Calculations on cubic La-Bi compound La₇Bi (No. 225) with r2SCAN yield a 6p orbital population per Bi atom (occupied states) of 3.5 and an occupied Bi 6p band centre relative to EF of -2.49 eV. Calculations on orthorhombic Y-Zr-Pb compound YZr₂Pb (No. 63) with r2SCAN yield a 4d orbital population per Y atom (occupied states) of 1.9, an occupied Y 4d band centre relative to EF of -1.85 eV, a 4d orbital population per Zr atom (occupied states) of 3.0, an occupied Zr 4d band centre relative to EF of -1.34 eV, a 6s orbital population per Pb atom (occupied states) of 1.5 and an occupied Pb 6s band centre relative to EF of -8.97 eV. With r2SCAN+rVV10, we obtain for tetragonal Pu₂SbTe (No. 123) a 6d orbital population per Pu atom (occupied states) of 2.1, a 5f orbital population per Pu atom (occupied states) of 5.5, an occupied Pu 5f band centre relative to EF of -0.78 eV, a 5s orbital population per Sb atom (occupied states) of 1.4, an occupied Sb 5s band centre relative to EF of -8.90 eV and a 5p orbital population per Sb atom (occupied states) of 3.5. With r2SCAN, we obtain for monoclinic BaAl₂Ge₂O₈ (No. 15) a 5p orbital population per Ba atom (occupied states) of 5.9, a barycentre of the filled part of the Ba 5p band referenced to the valence band edge Ev of -9.94 eV, a 3p orbital population per Al atom (occupied states) of 0.7, a barycentre of the filled part of the Al 3p band referenced to the valence band edge Ev of -2.76 eV, a 4s orbital population per Ge atom (occupied states) of 0.5 and a barycentre of the filled part of the Ge 4s band referenced to the valence band edge Ev of -6.78 eV. With r2SCAN, we obtain for MgRh6GeAs3 (P-6m2) a 4s orbital population per As atom (occupied states) of 1.6, an occupied As 4s band centre relative to EF of -12.39 eV, a 4p orbital population per As atom (occupied states) of 3.5 and an occupied As 4p band centre relative to EF of -4.94 eV. With r2SCAN+rVV10, we obtain for Cu3P2Se8 (P-3m1) a 3d orbital population per Cu atom (occupied states) of 9.6, a barycentre of the filled part of the Cu 3d band referenced to the valence band edge Ev of -2.91 eV, a 3p orbital population per P atom (occupied states) of 2.9, a 4p orbital population per Se atom (occupied states) of 4.5 and a barycentre of the filled part of the Se 4p band referenced to the valence band edge Ev of -3.30 eV. With r2SCAN+rVV10, we obtain for monoclinic Ba₄GeAt₄ (No. 12) a 6p orbital population per At atom (occupied states) of 5.7 and a barycentre of the filled part of the At 6p band referenced to the valence band edge Ev of -3.75 eV. With r2SCAN+U, we obtain for cubic Hg₂Mn₂SF₆ (No. 227) a 5d orbital population per Hg atom (occupied states) of 9.9, a barycentre of the filled part of the Hg 5d band referenced to the valence band edge Ev of -7.31 eV, a 3d orbital population per Mn atom (occupied states) of 5.1, a barycentre of the filled part of the Mn 3d band referenced to the valence band edge Ev of -1.98 eV, a 3p orbital population per S atom (occupied states) of 4.8 and a barycentre of the filled part of the S 3p band referenced to the valence band edge Ev of -5.31 eV. With r2SCAN, we obtain for orthorhombic Ca-Zn-Ga compound Ca₂Zn₂Ga (No. 71) a 3d orbital population per Zn atom (occupied states) of 10, an occupied Zn 3d band centre relative to EF of -7.52 eV, a 4s orbital population per Ga atom (occupied states) of 1.6, an occupied Ga 4s band centre relative to EF of -6.40 eV, a 4p orbital population per Ga atom (occupied states) of 3.7 and an occupied Ga 4p band centre relative to EF of -2.14 eV. Calculations on orthorhombic Au₁₄InGe (gold indium germanide) (No. 38) with r2SCAN yield a 4s orbital population per Ge atom (occupied states) of 1.7, an occupied Ge 4s band centre relative to EF of -7.95 eV, a 4p orbital population per Ge atom (occupied states) of 2.8 and an occupied Ge 4p band centre relative to EF of -4.14 eV. Calculations on orthorhombic CsK₂RhCl₆ (cesium potassium rhodium chloride) (No. 59) with r2SCAN+rVV10 yield a 3p orbital population per Cl atom (occupied states) of 5.6 and a barycentre of the filled part of the Cl 3p band referenced to the valence band edge Ev of -2.29 eV. With r2SCAN, we obtain for monoclinic Ba-Pd-Ga compound BaPd₂Ga₂ (No. 14) a 4p orbital population per Ga atom (occupied states) of 2.3 and an occupied Ga 4p band centre relative to EF of -2.53 eV. Calculations on monoclinic Ca₃Mn₂WO₉ (calcium manganese tungsten oxide) (No. 14) with r2SCAN+U yield a 3d orbital population per Mn atom (occupied states) of 4.9, a barycentre of the filled part of the Mn 3d band referenced to the valence band edge Ev of -4.03 eV, a 5d orbital population per W atom (occupied states) of 3.0, a barycentre of the filled part of the W 5d band referenced to the valence band edge Ev of -5.93 eV, a 2p orbital population per O atom (occupied states) of 5.1 and a barycentre of the filled part of the O 2p band referenced to the valence band edge Ev of -3.71 eV. With r2SCAN, we obtain for monoclinic Sr-Pd-Zn compound Sr₂Pd₃Zn₂ (No. 12) a 4d orbital population per Pd atom (occupied states) of 9.6, an occupied Pd 4d band centre relative to EF of -2.77 eV, a 3d orbital population per Zn atom (occupied states) of 10 and an occupied Zn 3d band centre relative to EF of -7.32 eV. With r2SCAN+U, we obtain for triclinic K₂UCl₆ (potassium uranium chloride) (No. 2) a 3p orbital population per K atom (occupied states) of 6.0, a barycentre of the filled part of the K 3p band referenced to the valence band edge Ev of -12.53 eV, a 6d orbital population per U atom (occupied states) of 2.1, a 5f orbital population per U atom (occupied states) of 2.8, a barycentre of the filled part of the U 5f band referenced to the valence band edge Ev of -0.77 eV and a 3p orbital population per Cl atom (occupied states) of 5.4. Calculations on tetragonal Sr₂Pd₄SnGe₃ (strontium palladium tin germanide) (No. 115) with r2SCAN yield a 4d orbital population per Pd atom (occupied states) of 9.3, an occupied Pd 4d band centre relative to EF of -3.44 eV, a 5s orbital population per Sn atom (occupied states) of 1.5, an occupied Sn 5s band centre relative to EF of -7.47 eV, a 5p orbital population per Sn atom (occupied states) of 2.8 and an occupied Sn 5p band centre relative to EF of -3.01 eV.